DFT results

5-layer stack of BN in Ab Ba Cb Ba Ab stacking, stacking written from the bottom layer up, anion sites capitalized / r2SCAN+rVV10 (remark: not checked against measurements) / ⟨φ⟩_2 − ⟨φ⟩_1 (layer averages of the electrostatic potential at the atoms, numbered from the lowest layer): 22.5 mV / transferred electron density Δn from layer 1 (lower) to layer 2 (upper): -0.17 ×10¹² cm⁻² / ⟨φ⟩_3 − ⟨φ⟩_2 (layer averages of the electrostatic potential at the atoms, numbered from the lowest layer): -117.9 mV / transferred electron density Δn from layer 2 (lower) to layer 3 (upper): 3.27 ×10¹² cm⁻² / ⟨φ⟩_4 − ⟨φ⟩_3 (layer averages of the electrostatic potential at the atoms, numbered from the lowest layer): 117.9 mV / transferred electron density Δn from layer 3 (lower) to layer 4 (upper): -3.27 ×10¹² cm⁻²
5-layer stack of WS2 in AbA BcB AbA BaB CbC stacking, stacking written from the bottom layer up, anion sites capitalized / HSE06 on r2SCAN+rVV10 geometries (remark: not checked against measurements) / ⟨φ⟩_2 − ⟨φ⟩_1 (layer averages of the electrostatic potential at the atoms, numbered from the lowest layer): -41.4 mV / ⟨φ⟩_3 − ⟨φ⟩_2 (layer averages of the electrostatic potential at the atoms, numbered from the lowest layer): 48.7 mV / ⟨φ⟩_4 − ⟨φ⟩_3 (layer averages of the electrostatic potential at the atoms, numbered from the lowest layer): 0.2 mV / ⟨φ⟩_5 − ⟨φ⟩_4 (layer averages of the electrostatic potential at the atoms, numbered from the lowest layer): 42.0 mV
WSe2 with 4 layers stacked AbA, CaC, AcA, CaC from the bottom up, stacking written from the bottom layer up, anion sites capitalized / optB86b-vdW (remark: not checked against measurements) / ⟨φ⟩_2 − ⟨φ⟩_1 (layer averages of the electrostatic potential at the atoms, numbered from the lowest layer): 57.5 mV / ⟨φ⟩_3 − ⟨φ⟩_2 (layer averages of the electrostatic potential at the atoms, numbered from the lowest layer): 0.6 mV / ⟨φ⟩_4 − ⟨φ⟩_3 (layer averages of the electrostatic potential at the atoms, numbered from the lowest layer): -8.8 mV
AbbA-BccB-CaaC-stacked 3-layer InSe, stacking written from the bottom layer up, anion sites capitalized / HSE06 on r2SCAN+rVV10 geometries (remark: not checked against measurements) / ⟨φ⟩_2 − ⟨φ⟩_1 (layer averages of the electrostatic potential at the atoms, numbered from the lowest layer): 12.8 mV / ⟨φ⟩_3 − ⟨φ⟩_2 (layer averages of the electrostatic potential at the atoms, numbered from the lowest layer): -11.8 mV